Calculated properties

At the GGA-PBE level, the (001) surface plane of SnSi2O6 [C2/c, monoclinic] (10.2 Å thin film) shows an electron affinity χ of 5.9 eV.